Boltzmann equation in the hybrid HSE06 predicts that rhombohedral KNdO<sub>2</sub> (R-3m) has a ratio of coherences' conductivity κ<sub>C</sub> to total lattice thermal conductivity at room temperature (Boltzmann equation, HSE06) of 2.80 %, a κ<sub>L</sub> anisotropy (max/min) at room temperature from the HSE06 phonon BTE of 2.65, a lowest directional lattice thermal conductivity at room temperature from the Boltzmann transport equation with HSE06 of 3.01 W m-1 K-1, an average phonon broadening relative to mode frequency at room temperature from the BTE with the HSE06 hybrid functional of 2.61 % and a κ<sub>l</sub>,avg (HSE06, T = 300 K) of 6.33 W m-1 K-1.

r²SCAN+U predicts that triclinic Mg<sub>9</sub>V<sub>10</sub>O<sub>24</sub> (P-1) has a magnetization M of 0.0 μ_B/atom.

HSE06 gives alpha-Zn<sub>2</sub>V<sub>2</sub>O<sub>7</sub> a high-frequency dielectric constant of 3.68, a lowest optical phonon frequency at Γ of 78 cm⁻¹ and a top of the phonon spectrum at Γ with the LO–TO correction applied of 1041 cm⁻¹.

r²SCAN+rVV10 predicts that a (0001) slab of hexagonal Y<sub>6</sub>FeSb<sub>2</sub> (P-62m) has an E<sub>surf</sub> of 1.3 J m-2.